DFT results

process AlS(g) + e⁻ → Al(g) + S⁺(g) + 2e⁻ by ωB97M-V//ωB97X-D3(BJ) (remark: not checked against measurements) => 0 K thermochemical threshold energy 14.54 eV
amorphous In-Ga-Zn-O (In:Ga:Zn = 1:4:1), Ga atom (bonded to 4 O; 2.60 Å from the defect) at interstitial H (charge +1; as a hydroxyl; nearest metals Ga at 2.4 Å, Ga at 2.5 Å, Ga at 2.6 Å, Ga at 2.6 Å and In at 2.7 Å) by LAK on r²SCAN geometries (remark: such values missed their lab check; a learned potential made the glass) => ⁷¹Ga quadrupole coupling C_Q (eQV_zz/h) 19.4 MHz
gaseous BiH2(NEt2) by PBE0-D3(BJ) => μ 0.89 D, highest occupied molecular orbital (HOMO) energy -6.04 eV, calculated H-L gap 5.35 eV, zero-point correction 396.6 kJ mol⁻¹, standard molar entropy at 298 K 408 J/(mol K), harmonic wavenumber of the most intense infrared absorption 1747 cm^-1
isolated system of one neutral lithium atom and one neutral magnesium atom, lowest-energy state found, separate α and β spatial orbitals by scalar-relativistic r²SCAN => ⟨S²⟩ at 0.25 Å 3.75, ⟨S²⟩ at 0.3 Å 3.75, ⟨S²⟩ at 0.35 Å 3.75, ⟨S²⟩ at 0.4 Å 0.85, ⟨S²⟩ at 0.45 Å 0.80, ⟨S²⟩ at 0.5 Å 0.78
Gd-doped monoclinic Hf0.5Zr0.5O2 (P21/c) with Gd on 6.25% of cation sites and charge-compensating vacancies on 1.56% of O sites, in-plane lattice fixed to the polar phase's (111) plane at +2% biaxial strain, most stable orientation of this phase, one Hf15Zr15Gd2O63 special quasirandom structure by HSE06 on r²SCAN+rVV10 geometries (remark: not checked against measurements; 4f levels left out) => calculated energy gap (counting any defect levels) 5.25 eV
adsorbed layer of H atoms on Co/Si-terminated CoSi(100), surface cell area 1.17 nm² by rev-vdW-DF2 => work function at an adsorbate density of 20.5 nm⁻² 4.40 eV, mean net charge per adsorbate from Bader analysis, coverage 20.5 per nm² -0.38 e
wurtzite GaN [P63mc], interstitial Mo, net spin 2 μB at charge +2 and 1 μB at charge +1 by HISS (remark: the carrier changes its orbital on the way; such barriers missed their lab check, and real ones can be far lower) => classical thermal barrier for electron capture from the 1D configuration-coordinate model, starting charge state +2 0.11 eV, Marcus electron-capture barrier, q = +2 0.08 eV, Eb (Marcus), hole capture, q = +1 1.58 eV
NH2/NH-terminated amorphous Si3N4 (4.3 NH2/nm², 4.3 NH/nm²), reaction N-H* + Ti(NMe2)4 → N-Ti(NMe2)3* + HNMe2 (Ti(NMe2)4 = tetrakis(dimethylamido)titanium) at a full inhibitor layer of acetic acid (bound by AcOH + NH2* → C2H3O2* + NH3; 4.3 per nm²), less one molecule per cell,, 1.16 nm² supercell by rev-vdW-DF2//r²SCAN+rVV10 (remark: not checked against measurements; its edge-sharing tetrahedra may be unusually reactive; one patch of a glass that a learned potential made; the slab has a lower form) => reaction energy from the separated reactants to the adsorbed products -0.04 eV, E(separated products) − E(separated reactants) -0.50 eV
SiO2(101) (α-cristobalite, 4.9 single silanols/nm²), band of the wag of CH2 bonded to C and Si (mixed with the rock of CH3 bonded to C; one mode per cell) at the reacting site after the step O-H* + Si(nPr)(OMe)3 → O-Si(nPr)(OMe)2* + MeOH, cell area 1.6 nm² by r²SCAN+rVV10 (remark: such values missed their lab check in r2SCAN+rVV10; the product may have lower forms) => band position (harmonic approximation) 1238 cm^-1
electron-impact dissociative attachment of ZrF2Cl2 gas forming ZrF2Cl and Cl⁻ by CCSD(T)//ωB97X-D3(BJ) (remark: not checked against measurements) => 0 K thermochemical threshold energy 1.48 eV
clean (110) surface of tungsten, surface W atom (bonded to 10 W, and to C and Pt of the adsorbate; 0.1 Å above the adsorbate-free surface's top heavy atom) beside reacted Pt(MeCp)Me3 (split into C8H13Pt (on W) and CH3 (on W)), adsorbed at an areal density of 0.88/nm² by r²SCAN+rVV10 (remark: other products may be lower) => minimum W–W bond length 2.72 Å, maximum bond distance r_max(W–W) 3.35 Å, surface–adsorbate W–C bond length 2.53 Å, surface–adsorbate W–Pt bond length 2.65 Å
Ge(100)-(2×1), with one Cl on each dimer atom, etch step (*Ge)2(*GeCl)GeCl + HF(g) → (*Ge)2GeClF + *GeHCl (HF breaking the Ge-Ge dimer bond), 1.28 nm² cell by r²SCAN+rVV10 => Ge-F distance at the transition state (a bond that the reaction forms) 2.09 Å, Ge-H distance at the transition state (a bond that the reaction forms) 2.00 Å, fluorine–hydrogen separation in the transition state for the bond that breaks 1.02 Å, TS bond distance of the Ge–Ge bond cleaved in the reaction 3.26 Å
hydroxylated wurtzite ZnO(0001), with 5.6 bridging OH per nm², Cl atom (in Cl3Hf; bonded to Hf) of the adsorbed product of the step O-H* + HfCl4 → O-HfCl3* + HCl, coverage 0.92 per nm² by PBEsol ΔSCF on r²SCAN+rVV10 geometries (remark: not checked against measurements; the slab has an unscreened polarization field; the product may have lower forms) => Cl 2p3/2 binding energy shift relative to Cl bonded to Hf in gas-phase HfCl4 -4.28 eV
Hf0.5Zr0.5O2 (polar orthorhombic Pca2₁) doped with Ca on 3.12% of the cation sublattice and charge-balanced by vacancies on 1.56% of O sites, no applied stress, one SQS realization with cell contents Zr16Hf15CaO63 by DFT-HSE06 (remark: not checked against measurements) => mean high-frequency relative permittivity 4.49
ligand transfer from Al(CH3CH(CH2)CH3)3Cl* to RuCl3* giving Al(CH3CH(CH2)CH3)2Cl* and Ru(CH3CH(CH2)CH3)Cl3* on Al-terminated RuAl(100) by harmonic transition-state theory on rev-vdW-DF2 (remark: this method missed its lab check on barriers; the barrier may be far too high, as the path may not begin at the reactant's lowest pose; only an estimate, as no saddle converged) => common logarithm of the rate constant of the back reaction in s⁻¹ per site, at 300 °C and unit coverages -1.9
parallel bilayer PtS2 with AbC BcA stacking, registry given bottom first, anions in caps by DFT (LDA) (remark: not checked against measurements) => interlayer sliding energy measured from the AbC AbC registry 99.11 meV per unit cell, perpendicular distance between facing atomic planes of neighbouring layers 2.899 Å, rigid-layer shear mode frequency 13.5 cm^-1, rigid-layer compressional mode frequency 31.6 cm^-1
reaction Rh(cod)(Cp)* → Rh(cyclo[CH2CH2CHCHCH2CHCHCH])(Cp)* + H* on Rh(111) precovered with 1.3 (Cp) per nm², 1.57 nm² cell, cod: 1,5-cyclooctadiene by harmonic transition-state theory on r²SCAN+rVV10//rev-vdW-DF2 (remark: the same calculation in rev-vdW-DF2 missed its lab check on clean surfaces' barriers; any barrier to entering the layer is left out; the slab's lower magnetic state isn't used; may be too fast, as any rise to the separated fragments isn't counted) => log10 of the unblocked reaction probability per gas-surface encounter at 300 °C (no blocking by the layer) 0.0
Si(111) with one H on each top Si atom, etch step (*Si)GeBr3 + H(g) → *Si• + GeHBr3(g) (H• breaking the last Ge-Si back bond, from the Ge side), 1.15 nm² surface cell by HSE06-D3(BJ)//r²SCAN+rVV10 with a ωB97M-V cluster correction (remark: r2SCAN+rVV10 missed its lab check on barriers; its electronic state is in doubt; semilocal DFT tends to lower or remove radicals' barriers; the saddle covers only a later part of the step) => maximum energy climb along the path through desorption, from any state to a later one 0.52 eV
CH3CH(CH3)NCHCHNC(CH3)CH3 adsorbed on NiSi(111) exposing both Ni and Si atoms by RPBE//rev-vdW-DF2 (remark: the same calculation in rev-vdW-DF2 missed its lab check; the surface itself rearranges) => ΔEf (vs. CH4(g), NH3(g), H2(g)) 9.03 eV
CaPtSn [#62], at the r2SCAN equilibrium geometry, lattice constants ordered b < a < c by LAK + Boltzmann transport with a constant mean free path (remark: the same calculation in r2SCAN missed its lab check; the mean Hall coefficient's sign depends on the scattering that is assumed) => ordinary Hall coefficient R0 at 295 K in a weak field parallel to a (negative for electron-like carriers) 2.47 ×10⁻¹⁰ m³/C, normal Hall coefficient at 295 K (low field along b, negative for n-type conduction) -2.56 ×10⁻¹⁰ m³/C, 295 K low-field ordinary Hall coefficient (B along c, electrons negative, holes positive) -4.15 ×10⁻¹⁰ m³/C, direction-averaged ordinary low-field Hall coefficient RH at 295 K (negative for electrons) -1.41 ×10⁻¹⁰ m³/C
the gas-phase dissociative electron attachment e⁻ + Rh(C4H6) → Rh⁻ + 1,3-C4H6, ligand: butadiene by PBE0-D3(BJ)//ωB97X-D3(BJ) (remark: not checked against measurements; an atom's spin-orbit lowering may be too small) => 0 K thermochemical threshold energy 1.13 eV
Al substituting for In, with H added, near the a-HfO2/a-In2O3 interface, 6.7 angstroms inside the In2O3 (amorphous) from interface 1 by DFT-HSE06 (remark: one site in one model; not checked against measurements) => binding energy (positive if bound) relative to interstitial H 4.9 Å into the amorphous In2O3, Fermi level at the VBM of amorphous In2O3 -0.35 eV, energy to release H to an interstitial site 4.9 Å into amorphous In2O3, Fermi level at mid-gap of amorphous In2O3 -0.35 eV, binding energy (positive if bound) relative to interstitial H 4.9 Å into the amorphous In2O3, Fermi level at the CBM of amorphous In2O3 -0.35 eV
isolated system of one neutral rubidium atom and one neutral gold atom, lowest-lying state found, taken as positive with the positive pole at Au by scalar-relativistic r²SCAN => electric dipole moment μ(r = 1.4 Å) -5.36 D, electric dipole moment μ(r = 1.5 Å) -5.63 D, electric dipole moment μ(r = 1.6 Å) -5.82 D, electric dipole moment μ(r = 1.8 Å) -6.09 D, electric dipole moment μ(r = 2 Å) -6.41 D, electric dipole moment μ(r = 2.2 Å) -6.87 D
pristine Ru(0001) compared to a-Al2O3 with a surface OH density of 7.2 per nm², initial uptake of bis(ethylcyclopentadienyl)ruthenium after the inhibitor aniline (100 Pa; a full layer wherever it stays), P_prec = 10 Pa by transition-state theory on rev-vdW-DF2//r²SCAN+rVV10 (no better than guessing on published processes) (remark: this method missed its lab check on sticking probabilities; first steps on ideal surfaces, not a film's selectivity; one patch of a glass that a learned potential made; the slab has a lower form; this approach missed its lab check on selectivity; uptake on Ru(0001) may be too high) => log10 of the ratio of the uptake rate on Ru(0001) to that on Al2O3 at 150 °C 18.5, log10 of the ratio of the uptake rate on Ru(0001) to that on Al2O3 at 250 °C 16.1, log10 of the ratio of the uptake rate on Ru(0001) to that on Al2O3 at 350 °C 14.3
LuHCl [R-3m], r2SCAN structure by r²SCAN + Boltzmann transport with a constant relaxation time (remark: this method missed its lab check on Hall coefficients for a constant mean free path; without dispersion, so weakly bound layers or chains may lie too far apart; a component's sign depends on the scattering that is assumed; so anisotropic that a polycrystal's value can lie far from the mean; numerically unsure, as it hardly conducts in one direction) => ordinary Hall coefficient R0 at 295 K in a weak field parallel to a (negative for electron-like carriers) -38.7 ×10⁻¹⁰ m³/C, 295 K low-field ordinary Hall coefficient (B along c, electrons negative, holes positive) 49.5 ×10⁻¹⁰ m³/C, direction-averaged ordinary low-field Hall coefficient RH at 295 K (negative for electrons) -9.31 ×10⁻¹⁰ m³/C
AlN(10-10) fully covered with Al-OH and N-H groups (one OH per top Al, one H per top N), Mo atom (in ClMoO2; bonded to 2 O and Cl, and to 2 O of the surface) of the adsorbed product of the step O-H* + MoO2Cl2 → O-MoO2Cl* + HCl, adsorbed at an areal density of 1.08/nm² by r²SCAN+rVV10 (remark: the surface is metastable, as it has a lower form; the product may have lower forms) => d_min(Mo–O) 1.69 Å, longest Mo–O bond 1.71 Å, Mo–Cl bond length 2.30 Å, smallest r(Mo–O) to a substrate atom 1.85 Å, maximum bond length r_max(Mo–O_surf) 2.47 Å, height above the topmost non-hydrogen atom of the adsorbate-free surface 1.4 Å
4H-carborundum, H interstitial, 4H, q = -1, n_def = 1×10²⁰ cm⁻³, without phonon-carrier scattering, isotropic average by r²SCAN + T-matrix and Boltzmann transport (remark: this method missed its lab check on dopants that give free carriers; the defect's scattering is probably a little low) => thermal conductivity (lattice part, 200 K) 505 W/m-K, thermal conductivity (lattice part, 400 K) 187 W/m-K, thermal conductivity (lattice part, 600 K) 119 W/m-K
Al-doped antipolar orthorhombic Pbca ZrO2 with 6.25% Al on the cation sites and 1.56% charge-compensating O vacancies on the O sites, in-plane lattice fixed to the polar phase's (001) plane at +3% biaxial strain, most stable orientation of this phase, one Zr30Al2O63 special quasirandom structure by HSE06 on r²SCAN+rVV10 geometries (remark: not checked against measurements) => relative phase energy with the monoclinic film taken as zero 137.2 meV per formula unit
gas-phase reaction Ti(CH3CH(CH3)O)4 → Ti(CH3CH(CH3)O)3(CH3) + CH3CHO by ωB97M-V//PBE0-D3(BJ) (remark: this method missed its lab check on main-group barriers) => Eyring activation enthalpy at 298 K (single step) 228.7 kJ mol⁻¹
the reaction Ru(EtCp)(dmpd)* + O* → Ru(cyclo[C(CH2CH2)CHCHCHCH])(dmpd)* + OH* on Ru(10-11), dmpd: 2,4-dimethylpentadienyl by optB88-vdW//rev-vdW-DF2 (remark: the same calculation in rev-vdW-DF2 missed its lab check) => ETS − EIS, with the reactants adsorbed separately as the initial state 1.58 eV
gas-phase reaction Cu(nacnac)(PF3) → Cu(nacnac) + PF3, nacnac: N,N'-dimethyl-2,4-pentanediiminato by ωB97M-V//PBE0-D3(BJ) (remark: this method missed its lab check) => bond dissociation energy at 298 K (as an enthalpy) 114.0 kJ mol⁻¹, ΔG_rxn at 298 K and 1 bar 67 kJ mol⁻¹, ΔG_rxn at 500 K and 1 bar 33 kJ mol⁻¹, ΔG_rxn at 700 K and 1 bar -1 kJ mol⁻¹
gaseous Fe(OH), name: hydroxoiron by ωB97M-V//ωB97X-D3(BJ) (remark: not checked against measurements; a ground state's spin is unsure) => vertical ionization energy 7.55 eV, adiabatic ionization energy (AIE) 7.44 eV, EA (vertical) 1.22 eV, AEA 1.30 eV